First-principles data

Co2NiCuAl4 (space group Amm2), neutral Al vacancy (site 2 of 2), 32-atom cell, from the pure elements / PBEsol / defect formation energy: 2.8 eV
β-Nb2C (space group P-31m) / r2SCAN / lattice parameter a: 5.430 Å / lattice constant c: 4.946 Å; vs lab value: a = 5.417, c = 4.972 Å (hexagonal)
Bi5SbS9 (space group Cm) / r²SCAN+D3(BJ) / ΔEf: -0.4 eV atom⁻¹
(110) W4Mo4Cr surface (space group No. 69), film 8.0 angstroms in thickness / HSE06 / calculated band gap Eg: 0.0 eV
(110) Hf2RhAu3 surface (space group No. 99), film 4.9 angstroms in thickness / r2SCAN / mean nearest-neighbor separation: 2.688 Å / film thickness t from the outermost nuclear positions: 2.751 Å / minimum interatomic distance: 2.513 Å
(100) ordered In0.8Ga0.2P0.8As0.2 surface (space group No. 119), film 6.2 angstroms in thickness / PBEsol+D3 / VBM depth below vacuum: 5.0 eV
Zr3Ti2NbN6 (space group P3m1), C substituting for N (site 3 of 6), 4.17% C / r2SCAN / mean density of states in a window of roughly ±0.4 eV centred on EF: 0.366 states/eV per atom
GdOCl (space group P4/nmm), (100) surface, 9.7 Å film / r2SCAN / E_surf: 0.9 J/m^2
TaW2S4Se2 (space group No. 8), 2D sheet, 2 ML / HSE06+D3(BJ) / calculated band gap Eg: 0.0 eV
(10-10) ZrNbMn4 surface (space group No. 164), film 4.2 angstroms in thickness / r²SCAN+rVV10 / mean density of states in a window of roughly ±0.2 eV centred on EF: 0.927 states/eV per atom / spin polarisation of the electronic states near the Fermi level: -4.94 % / highest spin moment of any atom: 4.052 μB
ordered Mg0.25Zn0.75O (space group No. 9), Zn-site Cu (site 3 of 3), on 1 of 12 sublattice sites / SevenNet-l3i5+D3(BJ) (machine-learned potential) / substitution energy: 2.7 eV
rutile vanadium dioxide (space group No. 136), O-site Br, on 1 of 16 sublattice sites / HSE06 (remark: doubtful: the cells may differ in a second way, such as a distortion that only some of them made, so their differences needn't come from the stated change) / mean density of states in a window of roughly ±0.4 eV centred on EF: 0.000 states/eV per atom
(110) Ba2LuWO6 surface (space group No. 225), film 11.7 angstroms in thickness / HSE06 / work function: 3.4 eV
ordered Ga1.5Al0.5NP (space group No. 1), neutral vacancy on the P sublattice (site 4 of 4), 32-atom cell, μi = μi(pure element) / HSE06 (remark: doubtful: it includes the strain energy of another functional's geometry) / defect formation energy: 2.6 eV
Cs2CuAgCrTe4 (space group No. 8) / HSE06 / mean density of states in a window of roughly ±0.4 eV centred on EF: 0.294 states/eV per atom / spin polarisation of the electronic states near the Fermi level: 15.23 % / highest spin moment of any atom: 3.498 μB / E_mix (ref. Cs2Cu2CrTe4 and Cs2Ag2CrTe4, both C2/m): 9.589 meV/atom
VIr3 (space group No. 221), Ir-site As, dopant: As, 16.7% / r²SCAN+SOC / mean density of states in a window of roughly ±0.4 eV centred on EF: 0.668 states/eV per atom / cell spin magnetic moment: 1.806 μB / highest spin moment of any atom: 0.993 μB / maximum on-site orbital magnetic moment (absolute value): 0.030 μB